{"compound": "gaseous GaHBr", "system": "name: bromohydridogallium", "method": "ωB97X-D3(BJ)", "harmonic normal-mode frequency no. 1 of 3 counted from the lowest [cm-1]": 301, "harmonic normal-mode frequency no. 2 of 3 counted from the lowest [cm-1]": 527, "harmonic normal-mode frequency no. 3 of 3 counted from the lowest [cm-1]": 1809}
{"compound": "wurtzite GaN", "space_group": "P63mc", "system": "Ca on Ga's site next to interstitial H, charge 0, Cs symmetry, local vibrational mode: the 3rd highest of 4, a bend or wag of H across its bond to N", "method": "PBEsol at r2SCAN's lattice", "harmonic frequency ω [cm-1]": 994}
{"compound": "molybdenite (moly disulfide)", "space_group": "P6₃/mmc", "system": "nitrogen-hydrogen pair (N_S–Hᵢ), 2H polytype, at the measured lattice, charge 0, C3v symmetry, local vibrational mode: the 2nd highest of 5, a bend or wag of H across its bond to N, 2-fold degenerate", "method": "GGA-PBEsol", "harmonic frequency ω [cm-1]": 851}
{"compound": "β-Si3N4(0001) with 6.0 NH2 and 6.0 NH per nm²", "system": "band of the antisymmetric Si-N stretch of NH bonded to two Si (one mode per cell) at the reacting site before the step N-H* + Hf(NMe2)4 → N-Hf(NMe2)3* + HNMe2, 1.5 nm² cell", "method": "rev-vdW-DF2", "remark": "such values missed their lab check in r2SCAN+rVV10; less sure, as it couples to atoms that were held", "harmonic frequency ω [cm-1]": 926}
{"compound": "(3 OH + H₂O)/AlN(0001) with one adsorbate atop every surface Al", "system": "band of the scissor of OH2 bonded to Al (the lower in wavenumber of 2 such; 2 modes per cell), A_cell = 1.0 nm²", "method": "r2SCAN+rVV10", "remark": "the slab has an unscreened polarization field; noisy force constants", "intensity-weighted average harmonic wavenumber [cm-1]": 1548, "harmonic vibrational frequency upon H-to-D isotopic substitution [cm-1]": 1127}
{"compound": "wurtzite zinc monoxide", "space_group": "P6₃mc", "system": "aluminum-nitrogen pair (Al_Zn–N_O), charge 0, Cs symmetry, local vibrational mode: the highest of 9, shared by the defect's Al and N", "method": "r²SCAN", "remark": "its lab check passed, but had no case like this", "harmonic frequency ω [cm-1]": 802, "harmonic wavenumber after ¹⁴N → ¹⁵N isotopic substitution at the defect N atom [cm-1]": 783}
{"compound": "amorphous SiO2 with 4.1 OH per nm²", "system": "band of the torsion of OH bonded to Si (one mode per cell) at the reacting site before the step O-H* + SiMe2(NMe2)2 → O-SiMe(NMe2)2* + CH4, 1.5 nm² cell", "method": "rev-vdW-DF2", "remark": "such values missed their lab check in r2SCAN+rVV10; one small patch, and a learned potential made the glass; less sure, as it couples to atoms that were held", "harmonic frequency ω [cm-1]": 508}
{"compound": "gaseous SrH2", "system": "name: strontium dihydride", "method": "ωB97X-D3(BJ)", "harmonic normal-mode frequency no. 1 of 3 counted from the lowest [cm-1]": 284, "harmonic normal-mode frequency no. 2 of 3 counted from the lowest [cm-1]": 1165, "harmonic normal-mode frequency no. 3 of 3 counted from the lowest [cm-1]": 1238}